Computed values

clean Ta(110), surface Ta atom (bonded to 10 Ta, and to Cl of the adsorbate; level with the adsorbate-free surface's top heavy atom; one of 6 alike) beside reacted AlCl3 (split into Al (on Ta) and 3 × Cl (on Ta)), adsorbed at a surface density of 0.81 × 10¹⁴ per cm² by r2SCAN ΔSCF on r2SCAN+rVV10 geometries (remark: its lab check passed, but had no case like this; other products may be lower) → Ta 4f7/2 core-level binding energy (CLBE, Fermi-level reference, aligned to one measured peak) 22.03 eV, binding energy offset of the tantalum 4f7/2 photoemission peak from the substrate's own peak 0.47 eV, Ta 4f7/2 BE shift from the substrate line (initial-state part only) 0.58 eV, final-state contribution to the Ta 4f7/2 core-level shift relative to the substrate peak -0.11 eV
bare cubic TaN(100), distorted, surface Ta atom (bonded to 3 N, and to 2 O of the adsorbate; 0.2 Å above the adsorbate-free surface's top heavy atom) beside reacted O3 (split into 3 × O (on Ta)), coverage 0.65 per nm² by r2SCAN ΔSCF on r2SCAN+rVV10 geometries (remark: its lab check passed, but had no case like this; the thin slab distorts; the surface is metastable, as it has a lower form; the slab is probably too thin, so it may be 0.4 eV off; its calibration, in a metal, may not carry over; other products may be lower) → Ta 4f7/2 core-level binding energy (CLBE, Fermi-level reference, aligned to one measured peak) 24.61 eV